Calculated properties

Compound, System, Method, Remark, Activation barrier relative to the adsorbed reactants [eV], Saddle-point energy relative to the separated-reactant asymptote [eV], E_a (reverse) [eV]
α-cristobalite SiO2(101) with 4.9 single silanols per nm², "etch step H(g) → H (on the site's own Si), with the surface's Si-C parted (the first reaction of H• near the Si-O back bond of (*CH2)2(*O)SiF; CH2 in place of two of the site's O neighbours), 1.63 nm² cell", HSE06-D3(BJ)//r2SCAN+rVV10, this method missed its lab check on barriers; another bond may react more easily; semilocal DFT tends to lower or remove radicals' barriers, 0.83, 0.74, 0.53